Computed values

reaction Mo(N(CH3)2)4* → Mo(CH3NCH2)(N(CH3)2)3* + H* on Si-terminated tetragonal MoSi2(112) precovered with 4.8 H per nm², 1.65 nm² cell
functional: optB88-vdW//rev-vdW-DF2
remark: the same calculation in rev-vdW-DF2 missed its lab check on clean surfaces' barriers; the surface itself rearranges
barrier height from the adsorbed reactant to the transition state: 1.02 eV

conversion of adsorbed HCHO to adsorbed CH2 plus adsorbed oxygen on Ru(0001) covered beforehand by 1.3 DMPD per nm², 1.59 nm² cell, dmpd: 2,4-dimethylpentadienyl
functional: r²SCAN+rVV10//rev-vdW-DF2
remark: the same calculation in rev-vdW-DF2 missed its lab check on clean surfaces' barriers
barrier height from the adsorbed reactant to the transition state: 1.13 eV
transition-state energy relative to the separately adsorbed products: 2.29 eV

the reaction MoCp2Cl2* → Mo(cyclo[CCHCHCHCH])CpCl2* + H* on Mo(110) precovered with 11.4 H per nm², 1.75 nm² cell
functional: optB88-vdW//rev-vdW-DF2
remark: the same calculation in rev-vdW-DF2 missed its lab check on clean surfaces' barriers; an adsorbed state may be short-lived
barrier height from the adsorbed reactant to the transition state: 1.10 eV

PF3* → PF2* + F* on Pt(111)
functional: rev-vdW-DF2
remark: this method missed its lab check
barrier height from the adsorbed reactant to the transition state: 1.34 eV
E_TS relative to the gas-phase reactant: -0.40 eV

the reaction Ni(tmeda)* → Ni(CH3N(CH2)CH2CH2N(CH3)CH3)* + H* on Al-terminated Ni2Al3(10-11), tmeda: tetramethylethylenediamine
functional: optB88-vdW//rev-vdW-DF2
remark: the same calculation in rev-vdW-DF2 missed its lab check
barrier height from the adsorbed reactant to the transition state: 1.44 eV

AlH(CH3)2(a) → AlH(CH3)(a) + CH3(a) on Al-terminated RuAl(100) with 1.9 adsorbed PF3 per nm², 1.07 nm² cell
functional: optB88-vdW//rev-vdW-DF2
remark: the same calculation in rev-vdW-DF2 missed its lab check on clean surfaces' barriers; it may split as it lands
barrier height from the adsorbed reactant to the transition state: 0.78 eV

NiCl2* → NiCl* + Cl* on the Ni-terminated (100) surface of δ-Ni2Si (b < a < c setting) with 7.6 CH3/nm² preadsorbed, 1.05 nm² cell
functional: rev-vdW-DF2
remark: this method missed its lab check on clean surfaces' barriers; the saddle has no imaginary mode on a rigid slab; the layer rearranges into a higher form than its reference, and a lower one may exist; the search may have missed a lower arrangement of the layer
barrier height from the adsorbed reactant to the transition state: 0.30 eV
E_TS relative to the gas-phase reactant: -1.25 eV
transition-state destabilization relative to the clean surface, both energies referenced to the gas (positive = less stable): 2.42 eV

reaction HCOOH* → HCO* + OH* on Ir(111) precovered with 1.9 hfac per nm², 1.61 nm² cell, hfac: hexafluoroacetylacetonate
functional: optB88-vdW//rev-vdW-DF2
remark: the same calculation in rev-vdW-DF2 missed its lab check on clean surfaces' barriers
barrier height from the adsorbed reactant to the transition state: 0.54 eV

reaction Hf(N(CH3)2)2(NH3)(Cp)* → Hf(N(CH3)2)(NH3)(Cp)* + N(CH3)2* on Hf/N-terminated HfN(100)
functional: optB88-vdW//rev-vdW-DF2
remark: the same calculation in rev-vdW-DF2 missed its lab check; the barrier may be too low, as DFT didn't follow the whole path
barrier height from the adsorbed reactant to the transition state: 0.84 eV

bond-breaking step that turns adsorbed SiFI into adsorbed SiI plus fluorine adatom on Co/Si-terminated CoSi2(110)
functional: RPBE//rev-vdW-DF2
barrier height from the adsorbed reactant to the transition state: 0.74 eV

dissociation of SiClF* into SiCl* and F* on the Si-terminated HfSi(210) surface (lattice parameters b < c < a)
functional: optB88-vdW//rev-vdW-DF2
remark: the same calculation in rev-vdW-DF2 missed its lab check
barrier height from the adsorbed reactant to the transition state: 0.36 eV

the reaction Ti(CH3CH(CH3)O)2* → Ti(CH3CH(CH3)O)(CH3C(CH3)O)* + H* on Si/Ti-terminated Ti5Si3(0001)
functional: optB88-vdW//rev-vdW-DF2
remark: the same calculation in rev-vdW-DF2 missed its lab check; the program warned about an electronic state
barrier height from the adsorbed reactant to the transition state: 0.39 eV

the reaction SiH3N(CH3)2* → SiH2N(CH3)2* + H* on Si-terminated MnP-type RhSi(011) (axes b < a < c) precovered with 7.6 Cl per nm², 1.58 nm² cell
functional: r²SCAN+rVV10//rev-vdW-DF2
remark: the same calculation in rev-vdW-DF2 missed its lab check on clean surfaces' barriers; the layer rearranges into a higher form than its reference, and a lower one may exist
barrier height from the adsorbed reactant to the transition state: 0.08 eV
E_TS relative to the gas-phase reactant: -1.06 eV
transition-state destabilization relative to the clean surface, both energies referenced to the gas (positive = less stable): 0.86 eV

reaction Al(CH3CH(CH2)CH3)2(Me-amd)* → Al(CH3CH(CH2)CH3)(Me-amd)* + CH3CH(CH2)CH3* on Al-terminated NiAl(100), Me-amd: N,N'-dimethylacetamidinate
functional: optB88-vdW//rev-vdW-DF2
remark: the same calculation in rev-vdW-DF2 missed its lab check; the saddle is mainly another motion than the bond's breaking
barrier height from the adsorbed reactant to the transition state: 0.12 eV
E_TS relative to the gas-phase reactant: -3.11 eV

reaction Al(N(CH3)2)3Cl* → Al(N(CH3)2)2Cl* + N(CH3)2* on Al/Cu-terminated θ-CuAl2(101)
functional: optB88-vdW//rev-vdW-DF2
remark: the same calculation in rev-vdW-DF2 missed its lab check; the surface itself rearranges; the barrier may be too low, as DFT didn't follow the whole path
barrier height from the adsorbed reactant to the transition state: 0.14 eV

bond cleavage in SiCl4* giving SiCl3* + Cl* on Si-terminated C54-TiSi2(111) after preadsorption of 5.9 I atoms nm⁻², 1.36 nm² cell
functional: r²SCAN+rVV10//rev-vdW-DF2
remark: the same calculation in rev-vdW-DF2 missed its lab check on clean surfaces' barriers; the layer has a lower arrangement that the search missed; the barrier may be too high, as the path starts above the reactants' lowest state; the layer rearranges into a higher form than its reference, and a lower one may exist; DFT didn't follow the whole path
barrier height from the adsorbed reactant to the transition state: 2.13 eV
E_TS relative to the gas-phase reactant: 1.77 eV
transition-state destabilization relative to the clean surface, both energies referenced to the gas (positive = less stable): 1.41 eV

SiH3SiH2* → SiH3* + SiH2* on O-precovered, Si-terminated Mo3Si(110) (5.9 O/nm²), 1.35 nm² cell
functional: r²SCAN+rVV10//rev-vdW-DF2
remark: the same calculation in rev-vdW-DF2 missed its lab check on clean surfaces' barriers; the layer rearranges into a higher form than its reference, and a lower one may exist; an adsorbate has partly split
barrier height from the adsorbed reactant to the transition state: 0.40 eV

reaction Sc(Me-amd)Cp2* → ScCp2* + Me-amd* on Al/Sc-terminated Al3Sc(111) precovered with 2.5 CH3CH(CH2)CH3 per nm², 2.03 nm² cell, Me-amd: N,N'-dimethylacetamidinate
functional: RPBE//rev-vdW-DF2
remark: the barrier may be far too high, as the path may not begin at the reactant's lowest pose; the reactant is unbound in this method, so this means little
barrier height from the adsorbed reactant to the transition state: 3.72 eV

reaction NiCp(NO)* → Ni(Cp)* + NO* on Ni/Si-terminated NiSi(111) precovered with 5.2 Cl per nm², 1.16 nm² cell
functional: RPBE//rev-vdW-DF2
remark: the layer rearranges into a higher form than its reference, and a lower one may exist; the search may have missed a lower arrangement of the layer; the reactant is unbound in this method, so this means little
barrier height from the adsorbed reactant to the transition state: 0.57 eV

reaction Rh(CH2CHCH2)(CO)2* → Rh(CO)2* + CH2CHCH2* on the Al/Rh termination of RhAl(110) precovered by CH3CH(CH2)CH3 at 2.0 per nm², 1.01 nm² cell
functional: r²SCAN+rVV10//rev-vdW-DF2
remark: the same calculation in rev-vdW-DF2 missed its lab check on clean surfaces' barriers; the layer rearranges into a higher form than its reference, and a lower one may exist
barrier height from the adsorbed reactant to the transition state: 0.68 eV
E_TS relative to the gas-phase reactant: -2.85 eV
transition-state destabilization relative to the clean surface, both energies referenced to the gas (positive = less stable): -0.03 eV

reaction IrF6* → IrF5* + F* on Si-terminated IrSi(011) (axes b < a < c) precovered with 7.6 CH3 per nm², 1.57 nm² cell
functional: r²SCAN+rVV10//rev-vdW-DF2
remark: the same calculation in rev-vdW-DF2 missed its lab check on clean surfaces' barriers; the layer rearranges into a higher form than its reference, and a lower one may exist
barrier height from the adsorbed reactant to the transition state: 0.08 eV

Zr–CH3CH(CH2)CH3 bond cleavage in Zr(CH3CH(CH2)CH3)Br3* to ZrBr3* + CH3CH(CH2)CH3* on the Al-terminated (110) surface of D023-ZrAl3
functional: r²SCAN+rVV10//rev-vdW-DF2
remark: the same calculation in rev-vdW-DF2 missed its lab check
barrier height from the adsorbed reactant to the transition state: 0.54 eV

CH2C(O)O* → CHC(O)O* + H* on Rh(100)
functional: rev-vdW-DF2
remark: this method missed its lab check
barrier height from the adsorbed reactant to the transition state: 0.77 eV

SiH3CH3* → CH3* + SiH3* on the (100) face of CoSi, Co/Si-terminated, with 1.9 Cp nm⁻² preadsorbed, 1.56 nm² cell
functional: optB88-vdW//rev-vdW-DF2
remark: the same calculation in rev-vdW-DF2 missed its lab check on clean surfaces' barriers; it may split as it lands
barrier height from the adsorbed reactant to the transition state: 1.11 eV

loss of one H atom from adsorbed CCHCHCHC to the surface, forming CCHCHCC* and H*, on Si-terminated Mo5Si3(110)
functional: RPBE//rev-vdW-DF2
remark: the barrier may be too low, as DFT didn't follow the whole path; a much lower path may exist
barrier height from the adsorbed reactant to the transition state: 1.44 eV

the reaction Ni(CO)2* → Ni(CO)* + CO* on Si-terminated NiSi2(111) precovered with 15.6 Ni per nm², 1.15 nm² cell
functional: rev-vdW-DF2
remark: this method missed its lab check on clean surfaces' barriers
barrier height from the adsorbed reactant to the transition state: 0.65 eV
transition-state energy relative to the separately adsorbed products: 0.45 eV
transition-state destabilization relative to the clean surface, both energies referenced to the gas (positive = less stable): -0.67 eV

elementary step CH2NC* → CH2* + CN* over Al/Cu-terminated η2-CuAl(001) with lattice axes ordered b < c < a
functional: r²SCAN+rVV10//rev-vdW-DF2
remark: the same calculation in rev-vdW-DF2 missed its lab check
barrier height from the adsorbed reactant to the transition state: 1.16 eV

the reaction CHC* → CH* + C* on Ru/Si-terminated CsCl-type RuSi(110) precovered with 14.4 Si per nm², 0.97 nm² cell
functional: rev-vdW-DF2
remark: this method missed its lab check on clean surfaces' barriers; an adsorbed state may be short-lived; the surface itself rearranges
barrier height from the adsorbed reactant to the transition state: 1.88 eV